DFT results

We ran r2SCAN, against HSE06's band edges on Sb substituting for Te in α-TeO2 and found that its defect's deepest level, from the nearer band edge is 1.22 eV, its defect's acceptor level, above the valence-band top is 1.22 eV, its defect's classical barrier to capture is 1.13 eV and its peak energy of the acceptor's emission is 2.03 eV.